Relaxed structures from a DFT study of interstitial O near the interface of amorphous HfO2 on amorphous In3GaZn2O8

They can include metastable forms and reference structures, such as a clean host or a free molecule. Learned potentials proposed many of the starting structures, and made any amorphous part.

A periodic cell (Ga10Hf40In30O161Zn20), relaxed in r2SCAN:
261
Lattice="11 0 0 0 11 0 0 0 26.6804" pbc="T T T"
O 4.342 5.749 0.335
In 1.716 9.254 0.267
O 5.064 0.013 0.514
Ga 0.834 4.09 0.74
O 3.468 8.267 0.731
O 10.503 5.399 0.919
In 9.624 1.841 0.956
Zn 5.073 1.88 1.08
O 0.391 7.796 1.135
O 7.003 5.299 1.431
Zn 6.899 7.388 1.419
O 7.405 9.665 1.483
O 8.844 7.346 1.596
In 9.605 9.39 1.8
O 0.58 2.617 1.912
O 0.693 10.222 1.905
In 1.879 0.959 1.979
O 1.937 5.058 1.979
In 4.865 9.51 1.961
In 3.654 6.512 2.118
Zn 7.216 0.426 2.288
In 8.879 5.266 2.349
O 3.569 2.165 2.409
Ga 0.725 6.458 2.407
O 9.226 0.409 2.482
O 6.419 2.277 2.522
Zn 5.921 4.121 2.459
O 9.137 3.199 2.767
O 5.385 7.611 2.762
O 3.126 10.415 2.929
Zn 3.023 3.804 3.285
O 2.107 7.344 3.298
O 4.597 5.024 3.471
O 5.783 10.713 3.546
O 10.504 5.921 3.672
In 1.531 9.256 3.7
Zn 4.245 0.867 3.82
O 10.258 9.088 3.896
Zn 7.745 2.443 3.983
In 10.992 3.387 3.984
O 7.885 5.621 4.247
O 0.681 1.275 4.257
In 9.937 0.127 4.515
In 5.773 6.585 4.666
In 9.239 7.374 4.683
O 1.857 3.943 4.783
O 7.286 8.104 4.873
O 8.003 0.7 4.958
In 6.643 9.952 5.326
O 3.487 1.341 5.474
O 9.785 3.656 5.638
O 7.048 3.102 5.696
O 3.836 6.913 5.668
O 1.847 9.309 5.757
Ga 8.082 4.656 5.869
In 1.535 1.144 6.216
In 2.615 5.259 6.21
O 4.746 9.706 6.327
O 6.32 5.529 6.375
O 10.658 0.024 6.515
Ga 3.353 8.469 6.515
O 9.902 7.913 6.573
Ga 4.253 0.411 6.883
Zn 5.494 3.597 6.875
In 7.628 1.432 6.985
Zn 0.318 9.157 6.976
O 7.467 10.352 7.214
O 5.559 1.567 7.398
O 1.002 5.536 7.441
O 3.821 4.237 7.507
O 8.819 5.294 7.471
In 10.585 3.971 7.658
O 2.734 0.291 7.892
O 0.853 2.246 7.902
Ga 9.161 7.027 7.967
O 9.098 2.325 8.092
Zn 6.358 6.077 8.186
O 2.839 8.095 8.253
In 10.325 0.565 8.555
O 6.334 4.087 8.794
O 7.558 7.542 8.777
Zn 1.462 6.725 8.938
O 0.49 9.743 8.863
In 7.034 9.632 9.09
Zn 2.146 1.935 9.325
O 10.425 6.999 9.318
Zn 5.413 1.285 9.402
In 2.64 9.792 9.515
In 4.328 4.453 9.569
O 5.007 10.35 9.598
O 7.284 1.239 9.669
In 8.021 3.386 9.748
O 9.048 10.013 9.745
O 10.066 4.245 9.806
O 5.289 6.443 9.827
O 3.997 2.422 9.864
O 2.65 5.663 10.18
Ga 10.514 8.781 10.272
O 10.437 1.153 10.523
O 2.309 0.446 10.727
O 1.358 8.016 10.705
Ga 9.812 5.879 10.838
O 1.663 2.967 11.101
In 7.009 7.057 11.069
In 3.755 7.207 11.08
In 8.496 0.58 11.207
O 8.005 5.249 11.164
O 6.706 9.114 11.215
O 9.21 7.635 11.377
In 10.627 2.993 11.541
O 3.569 9.166 11.595
Ga 5.173 10.127 11.576
Zn 0.77 0.339 11.844
O 8.51 2.696 11.764
In 3.55 1.927 11.911
O 4.077 4.088 12.002
In 2.042 4.809 12.028
O 10.805 9.65 12.111
O 5.444 0.9 12.23
O 10.866 5.138 12.256
O 5.356 6.751 12.516
In 1.341 8.307 12.779
Zn 8.012 4.206 12.913
In 8.996 8.838 13.081
O 8.127 10.795 13.063
O 10.831 1.509 13.161
Ga 4.958 5.09 13.238
O 2.633 6.602 13.154
O 2.624 0.964 13.545
O 5.229 9.872 13.689
O 1.511 3.823 13.829
O 6.326 4.01 13.766
O 10.84 7.187 13.887
O 7.61 7.588 13.912
Zn 5.791 8.016 13.999
Hf 6.33 0.483 14.23
Zn 3.39 10.331 14.341
Zn 9.722 0.552 14.445
O 8.992 4.781 14.45
Hf 0.019 5.109 14.497
Hf 1.227 1.982 14.697
O 10.252 8.269 14.732
O 2.162 8.786 14.669
O 4.332 5.326 14.991
O 5.141 1.93 15.107
Hf 3.066 6.964 15.331
O 8.095 0.539 15.379
O 10.663 3.145 15.443
Zn 8.421 6.772 15.439
O 0.392 0.142 15.473
O 4.809 7.994 15.671
Hf 5.786 3.913 15.762
O 1.534 5.741 15.889
O 5.867 10.781 16.176
O 2.45 2.355 16.262
O 10.033 5.919 16.318
O 3.057 10.71 16.275
O 7.422 2.798 16.392
O 7.032 5.396 16.384
Hf 9.106 3.971 16.521
Hf 1.271 9.723 16.636
Hf 4.296 1.195 16.867
O 7.617 7.943 17.002
O 2.41 7.824 17.231
Hf 5.788 8.942 17.178
Hf 7.773 0.923 17.314
O 4.634 3.42 17.34
O 10.778 8.289 17.467
O 0.12 4.137 17.727
Hf 0.63 6.406 17.666
O 9.447 10.681 17.666
Hf 2.001 3.346 17.924
O 9.289 2.117 18.131
O 5.928 1.285 18.322
O 8.585 4.678 18.321
Hf 7.032 6.061 18.327
Hf 9.007 8.798 18.345
O 5.276 7.408 18.411
O 4.463 9.928 18.502
O 7.193 10.024 18.516
O 1.271 10.645 18.451
O 3.358 1.906 18.689
O 2.201 5.199 18.758
O 0.912 2.11 19.132
Hf 10.486 0.558 19.206
O 5.94 4.85 19.329
Hf 5.223 3.022 19.432
Hf 3.589 8.177 19.393
Hf 10.045 3.684 19.469
O 10.67 5.912 19.547
O 8.299 7.2 19.495
O 1.497 7.739 19.77
O 9.985 9.492 20.009
Hf 5.884 10.714 20.025
Hf 2.488 0.688 20.087
O 6.83 2.476 20.483
O 4.509 1.053 20.731
O 9.807 1.928 20.671
Hf 1.518 5.794 20.654
O 3.627 6.609 20.678
O 2.707 9.728 20.745
O 8.743 4.51 20.805
O 5.061 9.044 20.891
O 0.622 0.188 20.998
O 0.492 3.98 21.041
O 4.283 3.702 21.145
Hf 9.279 6.375 21.151
Hf 0.688 9.085 21.199
O 7.303 10.679 21.388
O 2.284 1.922 21.724
O 0.087 6.996 21.912
Hf 7.459 3.497 21.998
Hf 0.295 2.134 22.075
O 8.007 7.643 22.096
Hf 4.391 5.505 22.224
O 6.405 5.225 22.386
O 2.252 5.648 22.548
Hf 4.138 2.155 22.648
Hf 3.896 9.14 22.593
Hf 8.196 9.553 22.665
O 1.955 8.576 22.831
O 10.21 9.416 22.804
O 4.194 0.035 23.116
O 8.852 5.418 23.122
O 6.178 2.363 23.254
O 8.893 2.624 23.259
O 4.806 7.384 23.283
O 4.027 4.058 23.629
O 0.595 0.676 23.725
O 0.433 3.249 23.805
Hf 7.247 6.616 23.814
Hf 1.337 6.879 23.835
O 7.267 8.679 24.27
O 8.611 10.943 24.256
Hf 9.73 4.206 24.527
O 3.205 1.837 24.556
Hf 7.519 1.718 24.681
Hf 10.498 10.256 24.699
O 6.128 0.205 24.927
O 10.92 5.913 24.919
O 3.732 9.206 24.864
O 5.744 5.795 25
O 2.796 6.313 25.059
O 0.573 8.509 25.247
Hf 4.121 0.125 25.262
Hf 1.171 1.9 25.266
O 8.048 3.526 25.479
O 8.37 6.313 25.526
Hf 3.867 4.321 25.6
Hf 4.476 7.389 25.599
Hf 7.273 9.907 26.086
O 10.84 0.579 26.205
O 10.599 3.135 26.196
O 9.281 9.166 26.228
O 5.302 3.15 26.349
O 2.172 3.514 26.281
Zn 6.771 4.705 26.301
Hf 10.016 7.118 26.363
O 2.38 0.315 26.511
O 7.924 0.98 26.645
O 6.035 8.298 26.561

A periodic cell (Ga10Hf40In30O161Zn20), relaxed in r2SCAN:
261
Lattice="11 0 0 0 11 0 0 0 26.6804" pbc="T T T"
O 4.349 5.736 0.329
In 1.724 9.247 0.267
O 5.059 0.01 0.517
Ga 0.841 4.08 0.742
O 3.476 8.258 0.727
O 10.508 5.39 0.917
In 9.627 1.834 0.956
Zn 5.065 1.877 1.08
O 0.401 7.785 1.131
O 7.005 5.296 1.43
Zn 6.905 7.387 1.42
O 7.412 9.651 1.476
O 8.852 7.338 1.589
In 9.61 9.386 1.798
O 0.579 2.612 1.913
O 0.697 10.212 1.905
In 1.877 0.953 1.985
O 1.942 5.048 1.982
In 4.865 9.505 1.96
In 3.66 6.503 2.111
Zn 7.215 0.421 2.262
In 8.882 5.261 2.346
O 3.566 2.161 2.411
Ga 0.732 6.452 2.406
O 9.226 0.403 2.483
O 6.419 2.273 2.518
Zn 5.924 4.118 2.46
O 9.135 3.194 2.771
O 5.388 7.606 2.758
O 3.127 10.409 2.933
Zn 3.025 3.797 3.296
O 2.115 7.336 3.295
O 4.599 5.019 3.472
O 5.789 10.711 3.538
O 10.509 5.917 3.669
In 1.535 9.246 3.706
Zn 4.25 0.861 3.817
O 10.262 9.088 3.895
Zn 7.739 2.43 3.983
In 10.988 3.394 3.984
O 7.89 5.624 4.245
O 0.678 1.284 4.255
In 9.938 0.128 4.517
In 5.776 6.585 4.663
In 9.239 7.375 4.677
O 1.856 3.936 4.795
O 7.286 8.106 4.871
O 8.006 0.698 4.97
In 6.643 9.955 5.325
O 3.487 1.355 5.463
O 9.797 3.68 5.647
O 7.055 3.101 5.696
O 3.843 6.915 5.672
O 1.845 9.282 5.762
Ga 8.089 4.658 5.868
In 1.533 1.195 6.215
In 2.612 5.27 6.208
O 4.74 9.718 6.318
O 6.321 5.526 6.37
O 10.666 0.049 6.516
Ga 3.36 8.47 6.523
O 9.896 7.935 6.562
Ga 4.243 0.422 6.875
Zn 5.494 3.603 6.863
In 7.615 1.435 7
Zn 0.312 9.179 6.972
O 7.447 10.356 7.221
O 5.544 1.578 7.403
O 3.819 4.238 7.496
O 8.815 5.317 7.472
O 1.01 5.559 7.452
In 10.585 3.999 7.67
O 2.72 0.311 7.877
O 0.857 2.278 7.913
Ga 9.15 7.059 7.957
O 9.094 2.345 8.084
Zn 6.378 6.08 8.179
O 2.872 8.101 8.272
In 10.323 0.59 8.556
O 6.337 4.091 8.79
O 7.55 7.563 8.77
O 0.483 9.762 8.859
Zn 1.466 6.738 8.953
In 7.017 9.656 9.103
O 10.418 7.037 9.305
Zn 5.392 1.298 9.412
Zn 2.124 1.962 9.352
In 4.327 4.458 9.55
In 2.625 9.822 9.495
O 4.958 10.365 9.613
O 7.268 1.246 9.655
In 8.033 3.404 9.735
O 9.039 10.048 9.743
O 10.072 4.268 9.814
O 5.301 6.433 9.818
O 3.978 2.443 9.879
O 2.659 5.65 10.2
Ga 10.505 8.811 10.273
O 10.434 1.213 10.513
O 2.296 0.46 10.729
O 1.384 8.022 10.676
Ga 9.817 5.931 10.809
In 3.764 7.234 11.006
In 7.014 7.07 11.079
In 8.502 0.621 11.203
O 1.652 2.977 11.169
O 8.022 5.277 11.165
O 6.643 9.1 11.188
O 9.189 7.689 11.369
In 10.615 3.035 11.601
O 3.534 9.158 11.646
Ga 5.142 10.135 11.59
O 8.5 2.723 11.745
Zn 0.745 0.378 11.843
In 3.543 1.924 11.929
O 4.056 4.072 12.073
In 2.049 4.813 12.074
O 10.827 9.667 12.071
O 5.413 0.902 12.226
O 10.899 5.263 12.208
O 5.32 6.769 12.509
In 1.444 8.405 12.742
Zn 8.042 4.234 12.898
O 8.007 10.799 12.998
In 9.006 8.927 13.082
O 10.817 1.505 13.159
Ga 4.968 5.109 13.25
O 2.549 6.58 13.229
O 2.62 0.955 13.562
O 5.228 9.862 13.69
O 6.381 4.085 13.767
O 10.832 7.372 13.823
O 1.294 3.858 13.916
O 7.66 7.568 13.885
Zn 5.835 8.018 13.987
Hf 6.347 0.456 14.22
O 9.216 4.546 14.39
Hf 0.04 5.396 14.415
Zn 3.41 10.352 14.379
Zn 9.768 0.793 14.702
Hf 1.216 1.96 14.716
O 10.253 8.392 14.742
O 2.218 8.781 14.688
O 4.338 5.312 15.003
O 5.177 1.947 15.082
Hf 3.112 6.973 15.347
O 0.496 0.046 15.434
O 8.084 0.403 15.393
Zn 8.401 6.851 15.495
O 10.459 2.514 15.653
O 4.866 7.99 15.667
Hf 5.832 3.91 15.753
O 1.522 5.822 15.877
O 2.482 2.404 16.232
O 10.027 5.932 16.237
O 5.85 10.785 16.185
O 7.056 5.42 16.334
O 3.091 10.725 16.312
O 7.471 2.769 16.359
Hf 9.201 3.885 16.447
Hf 1.312 9.718 16.648
Hf 4.333 1.222 16.85
O 7.64 7.957 17.009
Hf 5.8 8.943 17.193
Hf 7.781 0.897 17.322
O 4.694 3.409 17.338
O 2.477 7.814 17.276
O 10.802 8.267 17.472
O 0.119 4.113 17.626
Hf 0.644 6.403 17.674
O 9.482 10.669 17.657
Hf 1.998 3.323 17.917
O 9.229 2.067 18.247
O 8.618 4.645 18.247
O 5.939 1.273 18.325
Hf 7.078 6.025 18.305
Hf 9.033 8.799 18.349
O 5.302 7.386 18.405
O 4.486 9.898 18.527
O 7.216 10.024 18.52
O 1.28 10.647 18.469
O 3.359 1.9 18.677
O 2.189 5.174 18.738
O 0.888 2.118 19.119
Hf 10.481 0.55 19.229
O 5.985 4.829 19.322
Hf 5.243 3.012 19.433
Hf 10.044 3.663 19.446
Hf 3.597 8.143 19.366
O 10.678 5.87 19.522
O 8.329 7.177 19.478
O 1.493 7.712 19.759
O 9.988 9.485 20.02
Hf 5.898 10.701 20.038
Hf 2.499 0.664 20.075
O 6.827 2.449 20.504
O 4.514 1.035 20.725
O 9.825 1.926 20.711
Hf 1.525 5.772 20.653
O 3.631 6.578 20.659
O 2.722 9.702 20.733
O 8.73 4.492 20.761
O 5.088 9.033 20.91
O 0.641 0.174 21.004
O 0.496 3.976 21.038
O 4.29 3.693 21.135
Hf 9.289 6.348 21.14
Hf 0.703 9.069 21.195
O 7.328 10.668 21.39
O 2.3 1.915 21.708
O 0.095 6.974 21.896
Hf 7.481 3.48 22.001
Hf 0.319 2.131 22.081
O 8.027 7.62 22.087
Hf 4.4 5.492 22.215
O 6.413 5.206 22.383
O 2.262 5.636 22.545
Hf 4.148 2.143 22.642
Hf 3.908 9.13 22.587
Hf 8.213 9.532 22.661
O 1.963 8.56 22.824
O 10.227 9.399 22.805
O 4.199 0.026 23.114
O 8.858 5.38 23.099
O 6.186 2.354 23.259
O 8.895 2.61 23.281
O 4.805 7.367 23.28
O 4.034 4.048 23.621
O 0.608 0.666 23.729
O 0.438 3.243 23.812
Hf 7.259 6.593 23.804
Hf 1.347 6.866 23.831
O 7.279 8.654 24.263
O 8.616 10.922 24.259
Hf 9.73 4.198 24.538
O 3.212 1.83 24.554
Hf 7.522 1.706 24.686
Hf 10.508 10.246 24.697
O 6.133 0.186 24.928
O 10.93 5.903 24.912
O 3.741 9.196 24.861
O 5.756 5.785 24.997
O 2.802 6.299 25.057
O 0.584 8.498 25.245
Hf 4.126 0.116 25.26
Hf 1.177 1.89 25.271
O 8.053 3.509 25.499
O 8.393 6.28 25.506
Hf 3.87 4.308 25.593
Hf 4.485 7.377 25.591
Hf 7.284 9.888 26.076
O 10.842 0.568 26.206
O 10.606 3.124 26.2
O 9.291 9.149 26.224
O 5.304 3.138 26.344
O 2.178 3.504 26.284
Zn 6.769 4.691 26.304
Hf 10.028 7.108 26.359
O 2.383 0.307 26.509
O 6.044 8.285 26.553
O 7.927 0.962 26.651

A periodic cell (Ga10Hf40In30O161Zn20, charge +1, net moment 1 μB), relaxed in r2SCAN:
261
Lattice="11 0 0 0 11 0 0 0 26.6804" pbc="T T T"
O 4.346 5.73 0.341
In 1.724 9.244 0.282
O 5.063 0.007 0.529
O 3.475 8.252 0.734
Ga 0.837 4.079 0.75
O 10.504 5.385 0.918
In 9.624 1.832 0.959
Zn 5.051 1.876 1.092
O 0.402 7.777 1.14
O 6.997 5.292 1.429
Zn 6.901 7.379 1.428
O 7.412 9.646 1.482
O 8.849 7.334 1.587
In 9.607 9.384 1.799
O 0.57 2.612 1.915
O 0.692 10.209 1.912
In 1.865 0.953 2.007
O 1.935 5.044 1.996
In 4.859 9.502 1.969
In 3.651 6.498 2.121
Zn 7.21 0.421 2.258
In 8.874 5.26 2.342
O 3.555 2.162 2.418
Ga 0.727 6.448 2.419
O 9.222 0.403 2.48
O 6.41 2.273 2.515
Zn 5.915 4.12 2.467
O 9.128 3.196 2.763
O 5.383 7.604 2.762
O 3.123 10.406 2.938
Zn 3.018 3.793 3.313
O 2.11 7.331 3.311
O 4.588 5.018 3.482
O 5.786 10.711 3.538
O 10.5 5.909 3.675
In 1.53 9.243 3.709
Zn 4.249 0.863 3.815
O 10.255 9.087 3.892
Zn 7.735 2.433 3.967
In 10.977 3.401 3.975
O 0.68 1.286 4.24
O 7.876 5.635 4.234
In 9.938 0.131 4.506
In 5.761 6.592 4.662
In 9.23 7.379 4.671
O 1.841 3.925 4.812
O 7.276 8.104 4.896
O 8.004 0.703 4.955
In 6.639 9.96 5.32
O 3.49 1.366 5.46
O 9.773 3.67 5.635
O 7.031 3.112 5.671
O 3.832 6.926 5.678
Ga 8.068 4.665 5.849
O 1.846 9.308 5.761
In 1.532 1.224 6.199
In 2.591 5.288 6.204
O 4.74 9.727 6.334
O 6.296 5.522 6.362
O 10.669 0.069 6.502
Ga 3.352 8.484 6.521
O 9.89 7.967 6.55
Zn 5.47 3.615 6.846
Ga 4.241 0.434 6.871
In 7.61 1.459 6.962
Zn 0.314 9.198 6.966
O 7.445 10.384 7.211
O 5.542 1.598 7.397
O 8.802 5.345 7.437
O 3.794 4.245 7.491
O 0.996 5.573 7.459
In 10.563 4.014 7.64
O 2.72 0.346 7.884
O 0.843 2.297 7.908
Ga 9.133 7.082 7.928
O 9.068 2.358 8.081
Zn 6.358 6.092 8.163
O 2.843 8.12 8.265
In 10.315 0.614 8.527
O 6.314 4.12 8.789
O 7.526 7.579 8.752
O 0.484 9.794 8.855
Zn 1.455 6.765 8.952
In 6.994 9.678 9.077
Zn 2.158 1.959 9.301
O 10.391 7.059 9.284
Zn 5.378 1.333 9.39
In 4.303 4.498 9.531
In 2.625 9.829 9.495
O 4.958 10.4 9.595
O 7.246 1.282 9.684
In 7.993 3.403 9.738
O 9.027 10.056 9.707
O 10.023 4.293 9.773
O 5.278 6.467 9.826
O 3.974 2.483 9.883
O 2.651 5.694 10.208
Ga 10.495 8.83 10.244
O 10.417 1.225 10.49
O 2.322 0.492 10.719
O 1.314 8.041 10.696
Ga 9.787 5.956 10.778
In 7.011 7.106 11.006
In 3.774 7.232 11.091
In 8.489 0.586 11.176
O 1.649 3.001 11.199
O 7.996 5.289 11.169
O 6.644 9.146 11.188
O 9.15 7.706 11.349
In 10.598 3.079 11.496
O 3.521 9.184 11.594
Ga 5.124 10.161 11.563
Zn 0.755 0.413 11.784
O 8.509 2.713 11.775
In 3.541 1.956 11.923
O 4.04 4.109 12.086
In 2.023 4.858 12.063
O 10.806 9.736 12.063
O 5.401 0.919 12.244
O 10.861 5.276 12.165
O 5.412 6.78 12.55
In 1.359 8.39 12.763
Zn 8.028 4.241 12.893
O 8.108 10.826 13.039
O 10.86 1.56 13.116
In 9.141 8.874 13.114
O 2.612 6.643 13.168
Ga 4.996 5.109 13.255
O 2.569 1.043 13.588
O 5.173 9.876 13.681
O 6.386 4.078 13.817
O 10.709 7.553 13.85
O 1.264 4.062 13.954
Zn 5.864 8.077 13.988
O 7.73 7.803 14.106
Hf 6.304 0.453 14.226
Zn 9.445 1.107 14.298
O 9.182 4.624 14.4
Hf 10.94 5.662 14.368
Zn 3.352 10.406 14.369
Hf 1.186 2.218 14.618
O 2.222 8.799 14.683
O 4.299 5.293 14.987
O 5.162 1.93 15.116
Hf 3.143 6.989 15.296
O 10.817 10.104 15.268
O 8.039 0.532 15.378
O 0.683 0.091 15.509
O 10.386 2.429 15.569
Zn 8.254 6.74 15.569
O 4.892 7.969 15.678
Hf 5.786 3.9 15.797
O 1.468 5.983 15.816
O 2.397 2.336 16.226
O 5.855 10.752 16.184
O 9.977 5.963 16.255
O 3.118 10.674 16.333
O 7.46 2.834 16.407
Hf 9.234 3.885 16.429
O 6.936 5.459 16.381
Hf 1.433 9.54 16.831
Hf 4.33 1.166 16.876
O 7.643 7.943 17.072
Hf 5.809 8.931 17.214
Hf 7.799 0.921 17.328
O 4.577 3.405 17.348
O 2.535 7.855 17.304
O 10.813 8.221 17.49
O 0.149 4.091 17.558
Hf 0.614 6.332 17.675
O 9.494 10.674 17.666
Hf 2.055 3.287 17.924
O 9.252 2.08 18.234
O 8.647 4.661 18.213
O 5.949 1.278 18.316
Hf 7.083 6.024 18.356
Hf 9.036 8.803 18.377
O 5.327 7.386 18.453
O 4.508 9.902 18.546
O 7.232 10.036 18.534
O 1.303 10.593 18.52
O 3.364 1.835 18.686
O 2.175 5.171 18.708
O 0.901 2.103 19.107
Hf 10.486 0.551 19.252
O 5.989 4.789 19.314
Hf 10.06 3.665 19.438
Hf 5.24 2.986 19.46
O 10.688 5.847 19.521
O 8.351 7.177 19.513
Hf 3.658 8.143 19.451
O 1.536 7.715 19.793
O 10.006 9.49 20.029
Hf 2.51 0.659 20.131
Hf 5.914 10.704 20.056
O 6.833 2.42 20.51
O 4.525 1.031 20.746
O 9.828 1.931 20.703
O 8.722 4.481 20.731
Hf 1.545 5.767 20.659
O 3.657 6.527 20.661
O 2.736 9.71 20.784
O 5.091 9.023 20.93
O 0.639 0.177 21.024
O 0.503 3.967 21.033
O 4.295 3.679 21.15
Hf 9.301 6.327 21.167
Hf 0.714 9.063 21.221
O 7.339 10.647 21.404
O 2.3 1.918 21.737
O 0.111 6.963 21.891
Hf 7.5 3.464 22.004
Hf 0.311 2.131 22.104
O 8.041 7.6 22.106
Hf 4.411 5.481 22.251
O 6.424 5.187 22.388
O 2.267 5.628 22.55
Hf 3.912 9.133 22.633
Hf 4.157 2.142 22.673
Hf 8.222 9.513 22.68
O 1.971 8.552 22.848
O 10.237 9.381 22.817
O 4.203 0.032 23.134
O 8.866 5.351 23.087
O 6.199 2.346 23.259
O 8.918 2.593 23.276
O 4.809 7.358 23.287
O 4.039 4.037 23.64
O 0.609 0.663 23.739
O 0.45 3.244 23.823
Hf 7.266 6.576 23.818
Hf 1.355 6.853 23.847
O 7.28 8.637 24.273
O 8.625 10.907 24.263
O 3.219 1.829 24.577
Hf 9.736 4.191 24.551
Hf 7.533 1.688 24.688
Hf 10.517 10.237 24.711
O 6.139 0.178 24.935
O 10.935 5.895 24.918
O 3.755 9.191 24.871
O 5.758 5.776 25.005
O 2.809 6.288 25.063
Hf 4.131 0.115 25.285
Hf 1.181 1.882 25.286
O 0.591 8.488 25.257
O 8.05 3.498 25.488
O 8.408 6.256 25.5
Hf 3.865 4.3 25.613
Hf 4.491 7.367 25.609
Hf 7.287 9.879 26.085
O 10.845 0.559 26.215
O 10.604 3.116 26.202
O 9.293 9.141 26.227
O 2.174 3.499 26.298
Zn 6.766 4.667 26.31
O 5.302 3.132 26.355
Hf 10.033 7.103 26.367
O 2.383 0.301 26.52
O 6.047 8.278 26.561
O 7.931 0.955 26.651
